Computed values

Crystal, System, Theory, Remark, Initial-state O 1s binding-energy shift (relative to its element's mean in the defect-free film) [eV], Initial-state O 1s binding-energy shift (relative to the same atom without the defect) [eV]
amorphous InZnO_x (In/Zn = 1/5), "O atom (bonded to 1 In and 3 Zn; 3.71 Å from the defect) at interstitial H (charge +1; as a hydroxyl; nearest metals Zn at 2.2 Å, Zn at 2.4 Å, Zn at 2.4 Å, Zn at 2.7 Å and In at 2.7 Å)", r²SCAN, "not checked against measurements; a learned potential made the glass; includes a lasting rearrangement of the glass; without the cell's charged background, about 0.2 eV higher per unit of positive charge; with the core hole its sign may differ", 0.18, 0.14
amorphous In-Ga-Zn-O (In:Ga:Zn = 4:1:1), "O atom (bonded to 3 In and 1 Ga; 3.53 Å from the defect) at an O vacancy (charge 0; the missing O was bonded to 3 In and 2 Zn; nearest metals In at 1.5 Å, In at 2.3 Å, In at 2.4 Å, Zn at 2.4 Å and Zn at 2.5 Å)", r²SCAN, not checked against measurements; a learned potential made the glass; with the core hole its sign may differ, 0.66, 0.16
amorphous In-Ga-Zn-O (In:Ga:Zn = 3:2:1), "O atom (bonded to 4 In; 3.38 Å from the defect) at an O vacancy with one H 2.4 Å away (charge -1; as H on metal; the missing O was bonded to 1 In, 1 Ga and 2 Zn; the metals nearest to the vacant site are In at 1.7 Å, In at 1.9 Å, Ga at 2.5 Å, In at 2.5 Å and In at 3.4 Å)", r²SCAN, "not checked against measurements; a learned potential made the glass; it may ionize in a larger cell; metals trap two of the electrons, and in HSE06 such forms are almost never as stable as charge +1; without the cell's charged background, about 0.2 eV higher per unit of positive charge; with the core hole its sign may differ", 0.25, 0.00
amorphous GaZnO_x (Ga/Zn = 1/2), "O atom (bonded to 2 Ga and 1 Zn; 2.75 Å from the defect) at an O vacancy holding one H (charge -1; as H on metal; the missing O was bonded to 1 Ga and 3 Zn; nearest metals Zn at 1.8 Å, Zn at 1.9 Å, Zn at 1.9 Å, Ga at 2.3 Å and Zn at 3.2 Å)", r²SCAN, "not checked against measurements; a learned potential made the glass; metals trap two of the electrons, and in HSE06 such forms are almost never as stable as charge +1; without the cell's charged background, about 0.2 eV higher per unit of positive charge; with the core hole its sign may differ", -0.11, 0.10
amorphous In-Ga-Zn oxide (In:Ga:Zn = 5:1:3), "O atom (bonded to 4 In; 3.35 Å from the defect) at interstitial H (charge -1; as H on metal; nearest metals Zn at 1.7 Å, In at 1.9 Å, In at 2.7 Å, In at 3.3 Å and Ga at 3.3 Å)", r²SCAN, "not checked against measurements; a learned potential made the glass; usually not the lowest form at this charge; without the cell's charged background, about 0.2 eV higher per unit of positive charge; with the core hole its sign may differ", 0.14, -0.16
amorphous GaZnO_x (Ga/Zn = 5/1), "O atom (bonded to 1 Ga and 2 Zn; 3.11 Å from the defect) at interstitial H (charge -1; as a hydroxyl; nearest metals Ga at 2.3 Å, Ga at 2.4 Å, Ga at 2.6 Å, Ga at 2.7 Å and Zn at 3.1 Å)", r²SCAN, "not checked against measurements; a learned potential made the glass; metals trap two of the electrons; without the cell's charged background, about 0.2 eV higher per unit of positive charge; with the core hole its sign may differ", -0.18, 0.05
amorphous In-Ga-Zn-O (In:Ga:Zn = 1:1:2), "O atom (bonded to 2 In and 1 Zn; 2.79 Å from the defect) at an O vacancy (charge +2; the missing O was bonded to 1 In and 2 Ga; nearest metals Ga at 1.8 Å, In at 2.4 Å, Ga at 2.7 Å, Ga at 3.2 Å and In at 3.6 Å)", r²SCAN, "not checked against measurements; a learned potential made the glass; without the cell's charged background, about 0.2 eV higher per unit of positive charge; with the core hole its sign may differ", -0.30, 0.29
amorphous In-Ga-Zn-O (In:Ga:Zn = 3:1:1), "O atom (bonded to 3 In and 1 Zn; to 3 In without the defect; 3.10 Å from the defect) at an O vacancy holding one H (charge -1; as H on metal; the missing O was bonded to 4 In; nearest metals In at 2.1 Å, In at 2.1 Å, In at 2.5 Å, In at 2.6 Å and In at 2.8 Å)", r²SCAN, "not checked against measurements; a learned potential made the glass; it may ionize in a larger cell; metals trap two of the electrons, and in HSE06 such forms are almost never as stable as charge +1; without the cell's charged background, about 0.2 eV higher per unit of positive charge; with the core hole its sign may differ", -0.15, 0.04
amorphous In-Ga-Zn oxide (In:Ga:Zn = 2:3:1), "O atom (bonded to 1 In and 2 Ga; to 1 In, 2 Ga and 1 Zn without the defect; 2.38 Å from the defect) at interstitial H (charge +1; as a hydroxyl; nearest metals Zn at 2.5 Å, In at 2.7 Å, Zn at 2.7 Å, In at 2.8 Å and Ga at 3.1 Å)", r²SCAN, "not checked against measurements; a learned potential made the glass; includes a lasting rearrangement of the glass; without the cell's charged background, about 0.2 eV higher per unit of positive charge; with the core hole its sign may differ", -0.70, -0.20
amorphous In-Ga-Zn-O (In:Ga:Zn = 2:1:3), "O atom (bonded to 3 In and 1 Zn; 2.84 Å from the defect) at an O vacancy holding one H (charge -1; as H on metal; the missing O was bonded to 2 In and 2 Zn; nearest metals In at 2.2 Å, In at 2.3 Å, Zn at 2.4 Å, Ga at 2.9 Å and Zn at 3.0 Å)", r²SCAN, "not checked against measurements; a learned potential made the glass; it may ionize in a larger cell; metals trap two of the electrons, and in HSE06 such forms are almost never as stable as charge +1; without the cell's charged background, about 0.2 eV higher per unit of positive charge; with the core hole its sign may differ", -0.17, -0.01
amorphous GaZnO_x (Ga/Zn = 2/1), "O atom (bonded to 2 Ga and 1 Zn; 3.20 Å from the defect) at interstitial H (charge +1; as a hydroxyl; nearest metals Ga at 2.3 Å, Ga at 2.4 Å, Ga at 2.6 Å, Zn at 2.6 Å and Zn at 3.0 Å)", r²SCAN, "not checked against measurements; a learned potential made the glass; without the cell's charged background, about 0.2 eV higher per unit of positive charge; with the core hole its sign may differ", 0.42, 0.13
amorphous In-Ga-Zn-O (In:Ga:Zn = 1:4:1), "O atom (bonded to 2 Ga and 2 Zn; 3.01 Å from the defect) at an O vacancy (charge +2; the missing O was bonded to 1 In, 1 Ga and 1 Zn; nearest metals Ga at 2.0 Å, Zn at 2.3 Å, In at 2.8 Å, Ga at 3.1 Å and Zn at 3.1 Å)", r²SCAN, "not checked against measurements; a learned potential made the glass; includes a lasting rearrangement of the glass; without the cell's charged background, about 0.2 eV higher per unit of positive charge; with the core hole its sign may differ", 0.51, 0.16
amorphous InGaO_x (In/Ga = 2/1), "O atom (bonded to 4 In; to 3 In and 1 Ga without the defect; 2.27 Å from the defect) at an O vacancy (charge +2; the missing O was bonded to 4 In; nearest metals In at 1.8 Å, In at 2.3 Å, In at 2.5 Å, In at 2.8 Å and Ga at 3.5 Å)", r²SCAN, "not checked against measurements; a learned potential made the glass; includes a lasting rearrangement of the glass; without the cell's charged background, about 0.2 eV higher per unit of positive charge; with the core hole its sign may differ", -0.16, -0.23
amorphous InZnO_x (In/Zn = 1/2), "O atom (bonded to 2 In and 2 Zn; 2.65 Å from the defect) at an O vacancy with two H 4.3 Å away (charge 0; as two H on metals; the missing O was bonded to 4 In; the metals nearest to the vacant site are In at 2.2 Å, In at 2.7 Å, In at 2.7 Å, In at 2.9 Å and Zn at 3.0 Å)", r²SCAN, not checked against measurements; a learned potential made the glass; includes a lasting rearrangement of the glass; with the core hole its sign may differ, -0.04, 0.10
amorphous InGaO_x (In/Ga = 3/1), "O atom (bonded to 1 In and 2 Ga; 3.89 Å from the defect) at an O vacancy with one H 3.7 Å away (charge -1; as H on metal; the missing O was bonded to 2 In and 1 Ga; the metals nearest to the vacant site are In at 2.0 Å, In at 2.0 Å, In at 3.4 Å, In at 3.4 Å and In at 3.5 Å)", r²SCAN, "not checked against measurements; a learned potential made the glass; metals trap two of the electrons, and in HSE06 such forms are almost never as stable as charge +1; without the cell's charged background, about 0.2 eV higher per unit of positive charge; with the core hole its sign may differ", -0.53, -0.25
amorphous InGaO_x (In/Ga = 1/2), "O atom (bonded to 2 Ga; to 1 In and 2 Ga without the defect; 2.67 Å from the defect) at an O vacancy holding one H (charge -1; as H on metal; the missing O was bonded to 2 In and 1 Ga; nearest metals Ga at 1.6 Å, In at 2.4 Å, In at 2.5 Å, Ga at 3.2 Å and Ga at 3.4 Å)", r²SCAN, "not checked against measurements; a learned potential made the glass; metals trap two of the electrons, and in HSE06 such forms are almost never as stable as charge +1; includes a lasting rearrangement of the glass; without the cell's charged background, about 0.2 eV higher per unit of positive charge; with the core hole its sign may differ", -0.57, -0.92
amorphous In-Zn oxide (In:Zn = 2:1), "O atom (neighbours In at 2.21 Å (which has 5 O), In at 2.29 Å (5 O), In at 2.31 Å (5 O), In at 2.39 Å (5 O); 1.84 Å from the defect) at an O vacancy (charge +2; the missing O was bonded to 4 In and 1 Zn; nearest metals In at 2.3 Å, In at 2.3 Å, Zn at 2.4 Å, In at 2.4 Å and In at 2.5 Å)", r²SCAN, "not checked against measurements; a learned potential made the glass; without the cell's charged background, about 0.2 eV higher per unit of positive charge; with the core hole its sign may differ", 0.74, 0.94
amorphous InGaO_x (In/Ga = 1/5), "O atom (bonded to 3 Ga; 3.53 Å from the defect) at an O vacancy (charge +2; the missing O was bonded to 3 Ga; nearest metals Ga at 1.8 Å, Ga at 2.3 Å, Ga at 2.4 Å, Ga at 2.5 Å and In at 3.5 Å)", r²SCAN, "not checked against measurements; a learned potential made the glass; without the cell's charged background, about 0.2 eV higher per unit of positive charge; with the core hole its sign may differ", 0.36, 0.29
amorphous In-Ga-Zn-O (In:Ga:Zn = 4:2:3), "O atom (bonded to 3 In; 3.67 Å from the defect) at an O vacancy holding one H (charge -1; as H on metal; the missing O was bonded to 3 In and 1 Zn; nearest metals In at 2.0 Å, In at 2.0 Å, Zn at 2.3 Å, In at 2.7 Å and Zn at 3.2 Å)", r²SCAN, "not checked against measurements; a learned potential made the glass; it may ionize in a larger cell; metals trap two of the electrons, and in HSE06 such forms are almost never as stable as charge +1; without the cell's charged background, about 0.2 eV higher per unit of positive charge; with the core hole its sign may differ", -0.37, -0.20
melt-quenched amorphous InGaZnO4 (quench rate 270 K/ps), "O atom (bonded to 2 In and 1 Ga; 1.76 Å from the defect) at interstitial H (charge +1; as a hydroxyl; nearest metals Zn at 2.3 Å, Zn at 2.5 Å, Ga at 2.7 Å, Ga at 3.0 Å and In at 3.0 Å)", r²SCAN, "not checked against measurements; a learned potential made the glass; without the cell's charged background, about 0.2 eV higher per unit of positive charge; with the core hole its sign may differ", 0.18, 0.38
amorphous GaZnO_x (Ga/Zn = 1/1), "O atom (bonded to 1 Ga and 3 Zn; 3.63 Å from the defect) at an O vacancy holding one H (charge -1; as H on metal; the missing O was bonded to 2 Ga and 2 Zn; nearest metals Ga at 1.1 Å, Ga at 1.7 Å, Zn at 2.3 Å, Zn at 2.4 Å and Zn at 3.5 Å)", r²SCAN, "not checked against measurements; a learned potential made the glass; metals trap two of the electrons; without the cell's charged background, about 0.2 eV higher per unit of positive charge; with the core hole its sign may differ", 0.22, -0.03
amorphous Ga-Zn oxide (Ga:Zn = 1:5), "O atom (bonded to 1 Ga and 3 Zn; 3.49 Å from the defect) at an O vacancy (charge 0; the missing O was bonded to 1 Ga and 2 Zn; nearest metals Zn at 1.6 Å, Zn at 1.6 Å, Ga at 2.4 Å, Zn at 2.7 Å and Zn at 2.8 Å)", r²SCAN, not checked against measurements; a learned potential made the glass; with the core hole its sign may differ, 0.37, -0.20
amorphous In-Ga-Zn-O (In:Ga:Zn = 1:3:6), "O atom (bonded to 1 In, 1 Ga and 1 Zn; 3.34 Å from the defect) at an O vacancy holding one H (charge -1; as H on metal; the missing O was bonded to 1 Ga and 3 Zn; nearest metals Ga at 1.8 Å, Zn at 2.0 Å, Zn at 2.0 Å, Zn at 2.6 Å and In at 3.3 Å)", r²SCAN, "not checked against measurements; a learned potential made the glass; it may ionize in a larger cell; metals trap two of the electrons, and in HSE06 such forms are almost never as stable as charge +1; without the cell's charged background, about 0.2 eV higher per unit of positive charge; with the core hole its sign may differ", -0.21, -0.16
amorphous InGaO_x (In/Ga = 1/1), "O atom (bonded to 1 In and 2 Ga; 2.89 Å from the defect) at interstitial H (charge -1; as a hydroxyl; nearest metals Ga at 2.4 Å, Ga at 2.6 Å, Ga at 2.6 Å, In at 2.7 Å and In at 3.4 Å)", r²SCAN, "not checked against measurements; a learned potential made the glass; metals trap two of the electrons, and in HSE06 such forms are almost never as stable as charge +1; without the cell's charged background, about 0.2 eV higher per unit of positive charge; with the core hole its sign may differ", -0.40, -0.05